Calculated properties

harmonic transition-state theory on rev-vdW-DF2 gives CH3CCH* ⟶ CH3CC* + H* at the Si-terminated (011) facet of RhSi (MnP structure type, lattice constants b < a < c) (remark: this method missed its lab check on barriers) a log10 k_f(200 °C) in s⁻¹ of 2.0, a log10 k_f(300 °C) in s⁻¹ of 4.0, a log10 k_f(400 °C) in s⁻¹ of 5.4, a base-10 logarithm of the per-site reverse rate constant in s⁻¹ at 300 °C and unit coverages of 8.2 and a log10 of the reactive sticking coefficient at 300 °C of 0.0.
harmonic transition-state theory on rev-vdW-DF2 gives the CCHCHCCCO* fragmentation step giving CCHCHCC* + CO* on an Ir(211) slab (remark: this method missed its lab check on barriers) a log10 k_f(200 °C) in s⁻¹ of 11.3, a log10 k_f(300 °C) in s⁻¹ of 11.8, a log10 k_f(400 °C) in s⁻¹ of 12.1 and a base-10 logarithm of the per-site reverse rate constant in s⁻¹ at 300 °C and unit coverages of -1.3.